DFT results

Task: estimate the SevenNet-l3i5 (machine-learned potential) result for triclinic ZnGaAlSeTe3 (#1) (on the lattice of ZnInAlSeTe3).
Answer: lowest optical phonon at the zone centre (negative if imaginary) 62.81 cm⁻¹

Q: What does PET-OMat-S+D3(BJ) (machine-learned potential) give for gray elemental selenium (+1.5% biaxial strain in the (0001) plane)?
A: The mean lattice thermal conductivity at 300 K is 2.386 W/(m K), the lattice thermal conductivity across the c axis at 300 K is 1.350 W/(m K), the lattice thermal conductivity along the c axis at 300 K is 4.457 W/(m K) and the mean lattice thermal conductivity at 300 K with a single isotope of each element is 2.430 W/(m K).
Experiment gives unstrained Se (P3121) a thermal conductivity of 2.04 W/(m K) (300 K) and a thermal conductivity of 4.5 W/(m K) (along c, 300 K). Experiment gives unstrained Se (gray (trigonal), P3121) a thermal conductivity of 1.37 W/(m K) (in the basal plane, 273 K).

Q: What does r2SCAN meta-GGA give for orthorhombic Ta2NbHfN4 (#25)?
A: The formation energy is -1.4 eV per atom.

Q: What does vdW-DF3-opt2 give for monoclinic WAlS4 (#12)?
A: The density of states within about 0.4 eV of the Fermi level is 0.187 states/eV per atom.